| crystal | symmetry | system | theory | remark | result |
|---|---|---|---|---|---|
| Zr<sub>5</sub>C<sub>4</sub> | R-3m | - | MACE-MPA-0 (machine-learned potential) | - | lowest optical phonon at the zone centre (negative if imaginary) 81.06 cm⁻¹ |
| La<sub>3</sub>CuHfS<sub>7</sub> | P6<sub>3</sub> | - | DFT-r2SCAN | doubtful: it relaxed to a cell whose proportions differ from the given one's by over 8% | lowest optical phonon at the zone centre (negative if imaginary) 36.85 cm⁻¹; mean electronic relative permittivity 6.561; long-wavelength refractive index (mean over directions) 2.562; birefringence (extraordinary less ordinary index) -0.128 |
| C<sub>3</sub>H<sub>5</sub>N<sub>5</sub> | P2<sub>1</sub>/c | at 2 GPa | HSE06+D3(BJ) | - | lowest optical phonon at the zone centre (negative if imaginary) 40.85 cm⁻¹ |
| Hf4NbMoN6 | Amm2 | - | DFT-PBEsol | - | lowest optical phonon at the zone centre (negative if imaginary) 132.4 cm⁻¹ |
| CoPd<sub>2</sub>PtGe<sub>8</sub> | C2 | - | PET-OMat-S (machine-learned potential) | - | lowest optical phonon at the zone centre (negative if imaginary) 49.02 cm⁻¹ |
| Ag<sub>7</sub>Ni<sub>2</sub> | Fmmm | - | EAM (force field) | - | lowest optical phonon at the zone centre (negative if imaginary) 81.51 cm⁻¹ |
| Rb<sub>2</sub>Li<sub>2</sub>ZrS<sub>4</sub> | C222 | - | PET-MAD-S 1.6+D3(BJ) (machine-learned potential) | - | lowest optical phonon at the zone centre (negative if imaginary) 31.68 cm⁻¹ |
| IrCo3Pt | R3m | - | SevenNet-l3i5 (machine-learned potential) | - | lowest optical phonon at the zone centre (negative if imaginary) 47.47 cm⁻¹ |
| CoPd<sub>2</sub>PtTe<sub>6</sub> | R-3 | - | MACE-MPA-0 (machine-learned potential) | - | lowest optical phonon at the zone centre (negative if imaginary) 52.01 cm⁻¹ |
| FeNi5As | P4/mmm | - | DFT-PBEsol | - | lowest optical phonon at the zone centre (negative if imaginary) 154.6 cm⁻¹ |
| Pb<sub>3</sub>HgTe<sub>4</sub> | R-3m | - | GFN1-xTB (tight binding) | - | lowest optical phonon at the zone centre (negative if imaginary) 57.07 cm⁻¹ |
| CaSnTe<sub>2</sub> | P4/mmm | - | DFT-PBEsol | - | lowest optical phonon at the zone centre (negative if imaginary) 26.15 cm⁻¹ |
| FeNiAl<sub>2</sub> | P4/mmm | - | MACE-MPA-0 (machine-learned potential) | - | lowest optical phonon at the zone centre (negative if imaginary) 169.4 cm⁻¹ |
| ordered Y<sub>2</sub>AgIn<sub>0.5</sub>Ga<sub>0.5</sub> | R-3m | - | PET-OMat-S (machine-learned potential) | - | lowest optical phonon at the zone centre (negative if imaginary) 45.75 cm⁻¹ |
| RuCo2Ir2ZnGa2 | P4mm | - | MACE-MPA-0 (machine-learned potential) | - | lowest optical phonon at the zone centre (negative if imaginary) -45.04 cm⁻¹ |
| NbMnGa | P63/mmc | - | DFT-r2SCAN | doubtful | lowest optical phonon at the zone centre (negative if imaginary) 84.02 cm⁻¹ |
| Ba5CuZn4 | P4/mmm | - | DFT-PBEsol | - | lowest optical phonon at the zone centre (negative if imaginary) 27.28 cm⁻¹ |
| SrPr<sub>2</sub>Sc<sub>2</sub>O<sub>7</sub> | I4/mmm | - | MACE-MPA-0 (machine-learned potential) | - | lowest optical phonon at the zone centre (negative if imaginary) -57.55 cm⁻¹ |
| Al<sub>4</sub>B<sub>3</sub>As<sub>7</sub> | R3m | - | PET-OMAD-S (machine-learned potential) | - | lowest optical phonon at the zone centre (negative if imaginary) 41.47 cm⁻¹ |
| Zr<sub>3</sub>SnN | Cmcm | - | DFT-HSE06 | - | lowest optical phonon at the zone centre (negative if imaginary) 101.0 cm⁻¹ |
| Ir<sub>2</sub>Sb<sub>5</sub>O<sub>12</sub> | C2/m | - | SevenNet-0 (machine-learned potential) | - | lowest optical phonon at the zone centre (negative if imaginary) 36.32 cm⁻¹ |
| Co<sub>2</sub>In<sub>3</sub> | P-3m1 | - | DFT-PBEsol | - | lowest optical phonon at the zone centre (negative if imaginary) 115.2 cm⁻¹ |
| Mg<sub>4</sub>CuZnGa<sub>2</sub> | R-3m | - | PET-OMat-S (machine-learned potential) | - | lowest optical phonon at the zone centre (negative if imaginary) 49.68 cm⁻¹ |
| NpAl<sub>3</sub> | Pm-3m | +4.5% uniaxial strain along [110] | DFT-HSE06 | not the ground state; doubtful | lowest optical phonon at the zone centre (negative if imaginary) 143.7 cm⁻¹ |